compound, case, theory, remark, "free-surface segregation energy, ΔE_seg^FS, relative to substitutional solute in bulk Ru, with the solute where cleavage leaves it (negative = segregation favored) [eV]"
Sc at the (11-21)[1-100] symmetric tilt grain boundary in hcp Ru, one solute atom per 0.84 nm², DFT-r2SCAN, not checked against measurements; the host has moments that may be an artifact, -1.67